When β-pentalithium aluminate (010) (6.4 Å film) is calculated with DFT (PBEsol), the electron affinity is 1.70 eV.
When the (001) surface of CaMoO4 in I41/a (13.8 Å film) is calculated with DFT (LDA), the electron affinity is 4.33 eV.
When the (100) surface of GaAl4P5 in Imm2 (7.8 Å film) is calculated with HSE06@PBE, the electron affinity is 3.98 eV.
When a (10-11)-oriented surface of hexagonal titanium dioxide (TiO2) in P6222 (7.8 Å film) is calculated with DFT (PBE), the electron affinity is 4.48 eV. When TiO2 (rutile, P42/mnm) is measured, the electron affinity is 4 eV (single crystal, derived from Au barrier height, assuming effective mass 9 m0, Au Schottky barrier).